First-principles data

In5GaAs6 (P-4m2) | B3PW91 | calculated minimum direct band gap: 0.686 eV
Rb6H4IBr (C2/m), on the lattice of Cs6H4IBr | DD-r2SCANH | calculated energy gap: 5.79 eV
TiSi3C4 (Amm2, No. 38) | r2SCAN (remark: doubtful) | reciprocal of the direction-averaged inverse hole effective mass: 1.977 mₑ
La2PtAg (P4/mmm, No. 123), on the lattice of Y2PtAg | TM | calculated energy gap: 0.00 eV
Ti2Nb2VN5 (P3m1) | WC (remark: doubtful: it includes the strain energy of another functional's geometry) | formation energy: -1.43 eV/atom
Cr3Co4Zn (R-3m) | r2SCAN | softest optical mode frequency at q = 0 (negative if unstable): 144.9 cm^-1
Na2GeN2 (I4/mmm, No. 139), +1.5% biaxial strain in the (100) plane | CHGNet 0.3.0 (machine-learned potential) | V/N: 15.9 Å³/atom
3R-WSe2, -0.5% biaxial strain in the (0001) plane | vdW-DF2 | calculated energy gap: 1.06 eV; vs experiment: unstrained WSe2 (P63/mmc): band gap 1.16 eV (single crystal, indirect, photocurrent spectroscopy)
Sc2AgSi2 (P4/mbm, No. 127) | PET-OMAD-S (machine-learned potential) | single-crystal elastic constant C44: 88.02 GPa | isotropic Poisson ratio (VRH): 0.209 | polycrystalline longitudinal sound velocity: 6.218 km s⁻¹ | vt (polycrystal): 3.769 km s⁻¹ | θD^el: 480.2 K
HgCu (P-6m2, No. 187) | LAK | formation energy: 0.46 eV/atom
Nb2V3Zn (Amm2, No. 38) | r2SCAN | V/N: 15.1 Å³/atom
delafossite YCuO2 (R-3m, No. 166), +1% uniaxial strain along [11-20] | PBEsol (remark: without LO-TO splitting) | maximum zone-center phonon frequency (no LO-TO splitting): 675 cm^-1
LaAgCdSb2 (P3m1, No. 156) | DD-r2SCANH | calculated energy gap: 0.67 eV
Mn2CoSn (F-43m, No. 216), -1% biaxial strain in the (111) plane | PBEsol+DMFT | highest long-lived on-site d-electron moment in the paramagnetic (PM) phase: 3.529 Bohr magnetons | largest instantaneous d-shell magnetic moment: 3.685 Bohr magnetons
BaCu2Sn2 (C2/m, No. 12) | HSE06 | mean density of states in a window of roughly ±0.2 eV centred on EF: 0.349 states/eV per atom | VRH shear modulus G: 30.04 GPa | E_VRH: 72.72 GPa | isotropic Poisson ratio (VRH): 0.210 | polycrystalline longitudinal sound velocity: 3.483 km s⁻¹ | vt (polycrystal): 2.110 km s⁻¹
Lu2S2Te (Immm, No. 71) | r2SCAN | V/N: 28.2 Å³/atom
Ba3Ga2O6 (I4/mmm) | SCAN+rVV10 | reciprocal of the direction-averaged inverse hole effective mass: 1.195 mₑ
Au2SiSb (R-3m), on the lattice of Au2GeSb | PBEsol | electron-phonon resistivity at 300 K: 20.1 micro-ohm cm
Ca3SnSe4 (Cmmm, No. 65) | LDA | reciprocal of the direction-averaged inverse hole effective mass: 0.710 mₑ
Cs2K3NaH4F2 (C2), +1% biaxial strain in the (001) plane | r2SCAN | softest optical mode frequency at q = 0 (negative if unstable): -42.04 cm^-1 | average electronic part of the relative permittivity: 2.469 | polarization-averaged long-wavelength refractive index: 1.571
Ca3Sb2S4Te2 (R-3m, No. 166), +0.75% biaxial strain in the (0001) plane | r2SCAN+D3(BJ) (remark: without LO-TO splitting) | maximum zone-center phonon frequency (no LO-TO splitting): 314 cm^-1
Au2SbTe (Amm2) | rev-vdW-DF2 (remark: doubtful: it relaxed to a cell whose proportions differ from the given one's by over 8%) | formation energy: 0.04 eV/atom
CsBaSrO6I (R3) | PBEsol | average electronic part of the relative permittivity: 3.383 | polarization-averaged long-wavelength refractive index: 1.839 | refractive index difference ne − no: -0.070
Ca6MgCd3In2 (I4mm, No. 107) | HSE06 | formation energy: -0.35 eV/atom